Simulation summary

Zr2CuSb3 [P-4m2] was studied in PBEsol, where its calculated band gap equals 0.0 eV.